Calculated properties

Q: What does DD-PBE0 on HSE06 geometries give for a substitutional B impurity at the Ga site neighboring a substitutional Mn impurity at the Ga site in gallium mononitride (charge +2, spin 1, about Cs symmetry, nucleus: Ga with 4 N at 1.93 to 2.02 Å, 3.2 Å from the atom with the most spin, mean of 2 alike)?
A: The ⁶⁹Ga nuclear quadrupole coupling eQV_zz/h is 24.1 MHz and the integrated spin magnetization in the atom's Voronoi volume is 0.006 electrons.

Task: estimate the DFT-HSE06 result for a substitutional K impurity at the Ga site in monoclinic gallium sesquioxide (charge -1, spin 1/2, on the Ga site with 6 O at a mean 2.00 Å, about C1 symmetry, nucleus: Ga with 6 O at 1.94 to 2.08 Å, 4.13 Å from the atom with the most spin) (remark: this charge is never the stable one).
Answer: ⁶⁹Ga nuclear quadrupole coupling eQV_zz/h 11.0 MHz, asymmetry parameter of the electric-field-gradient (EFG) tensor 0.34, integrated spin magnetization in the atom's Voronoi volume 0.001 electrons, PAW-sphere s spin population of the atom -0.001 electrons and Nd↑ − Nd↓ in the atom's PAW sphere 0.001 electrons